DFT results

| Compound | Functional | Remark | Adsorption energy E<sub>ads</sub> (negative = bound) [eV] | Formation energy w.r.t. CH<sub>4</sub>(g) + NH<sub>3</sub>(g) + H<sub>2</sub>(g) [eV] |
|---|---|---|---|---|
| CH<sub>3</sub>CH(CH<sub>3</sub>)NCHCHNC(CH<sub>2</sub>)CH<sub>3</sub> on the mixed nickel/silicon-terminated NiSi (111) surface | rev-vdW-DF2 | this method missed its lab check | -4.24 | 5.38 |